[r2SCAN molecular dynamics] Si(100)-(2×1), with one H on each dimer atom, then modified (H replaced by F: 5.1 per nm²), recoil ejection of SiF from the surface, kick along the outward normal to the group SiF as a whole, which has 3 Si-Si bonds to the surface and whose Si lies 1.52 Å below the highest atom, 1.18 nm² cell at 0 K, one trajectory after a recoil of 8.61 eV: maximum restoring force on SiF = 4.55 eV/Å, SiF height relative to its initial position at maximum force = 1.19 Å, θ of ejected SiF (from the normal, on clearing the surface) = 40 °, lateral kinetic energy of SiF as it clears the surface = 0.45 eV, ro-vibrational KE of SiF upon detachment from the surface = 0.05 eV, lattice kinetic energy as the departing SiF clears the slab = 0.69 eV